Calculated properties

We ran r²SCAN+rVV10 on Cs$_{2}$ThSe$_{3}$ [#12] and found that its ρ is 5.43 g/cc, its energy above the convex hull of competing phases is -53 meV atom⁻¹ and its energy of cohesion is 4.49 eV atom⁻¹.
As measured, La(OH)3 (P63/m) has a density of 4.44 g/cm³. We ran r²SCAN+D4 on lanthanum trihydroxide [#44] and found that its ρ is 4.41 g/cc and its energy above the convex hull of competing phases is 132 meV atom⁻¹.
When W$_{8}$Os$_{2}$C$_{7}$ [#166] is calculated with r2SCAN, the ρ is 16.92 g/cc, the energy above the convex hull of competing phases is 64 meV atom⁻¹, the energy of cohesion is 7.93 eV atom⁻¹ and the D(E$_{F}$) is 0.26 per eV per atom.
When TlAuSe$_{2}$ [#47] is calculated with r2SCAN, the ρ is 8.10 g/cc, the energy above the convex hull of competing phases is 33 meV atom⁻¹, the energy of cohesion is 2.88 eV atom⁻¹ and the D(E$_{F}$) is 0.11 per eV per atom.
We ran r2SCAN on BaPtGa [#198] and found that its ρ is 8.23 g/cc, its energy above the convex hull of competing phases is -96 meV atom⁻¹, its energy of cohesion is 4.44 eV atom⁻¹ and its D(E$_{F}$) is 0.62 per eV per atom.
In the lab, ZnGa2O4 (Fd-3m) shows a density of 6.08 g/cm³ (spinel, X-ray density). We ran r2SCAN on spinel zinc gallium oxide and found that its ρ is 6.18 g/cc, its energy above the convex hull of competing phases is -54 meV atom⁻¹ and its energy of cohesion is 4.66 eV atom⁻¹.
We ran r²SCAN+rVV10 on NaBaAs [#129] and found that its ρ is 4.37 g/cc, its energy above the convex hull of competing phases is 23 meV atom⁻¹ and its energy of cohesion is 3.20 eV atom⁻¹.
We ran r²SCAN+rVV10 on TiVCrAl [#216] and found that its ρ is 4.98 g/cc, its energy above the convex hull of competing phases is -42 meV atom⁻¹, its energy of cohesion is 4.60 eV atom⁻¹ and its D(E$_{F}$) is 0.08 per eV per atom.
We ran r2SCAN on Na$_{2}$Zr(PO$_{4}$)$_{2}$ [#147] and found that its ρ is 2.99 g/cc, its energy above the convex hull of competing phases is 13 meV atom⁻¹ and its energy of cohesion is 5.63 eV atom⁻¹.
In the lab, RbIO4 (I41/a) shows a density of 3.918 g/cm³ (289 K). When rubidium metaperiodate [#141] is calculated with r2SCAN, the ρ is 3.47 g/cc, the energy above the convex hull of competing phases is 137 meV atom⁻¹ and the energy of cohesion is 2.93 eV atom⁻¹.
We ran PBE on holmium oxide bromide [#129] and found that its ρ is 6.25 g/cc and its energy above the convex hull of competing phases is -66 meV atom⁻¹.
We ran r²SCAN+rVV10 on aluminum fluoride oxide [#59] and found that its ρ is 3.53 g/cc, its energy above the convex hull of competing phases is 73 meV atom⁻¹ and its energy of cohesion is 6.03 eV atom⁻¹.
When Ti$_{2}$CrH$_{6}$ [#225] is calculated with r2SCAN, the ρ is 4.23 g/cc, the energy above the convex hull of competing phases is 91 meV atom⁻¹, the energy of cohesion is 3.26 eV atom⁻¹ and the D(E$_{F}$) is 0.29 per eV per atom.
In the lab, SiS2 (Ibam) shows a density of 2020 kg/m³ (298 K) and a cohesive energy of 4.21 eV per atom (heats of formation). When SiS2 [Fdd2] is calculated with PBE, the ρ is 1.91 g/cc and the energy of cohesion is 4.21 eV atom⁻¹.
We ran PBE on Rb$_{3}$AuGe$_{4}$ [#59] and found that its ρ is 4.47 g/cc, its energy above the convex hull of competing phases is -62 meV atom⁻¹ and its energy of cohesion is 2.81 eV atom⁻¹.
We ran r2SCAN on Cu$_{2}$ZnTcO$_{6}$ [#69] and found that its ρ is 6.00 g/cc, its energy above the convex hull of competing phases is 60 meV atom⁻¹, its energy of cohesion is 4.45 eV atom⁻¹ and its D(E$_{F}$) is 0.02 per eV per atom.